{"formula": "Sr2CuCrO3S", "sg": "No. 59", "case": "up-up-down-down spin configuration", "xc": "r²SCAN", "computed band gap [eV]": 1.56}
{"formula": "AlGaN2", "sg": "P3m1", "case": "-2.4% uniaxial strain along [11-20]", "xc": "GLLB-SC", "computed band gap [eV]": 3.93}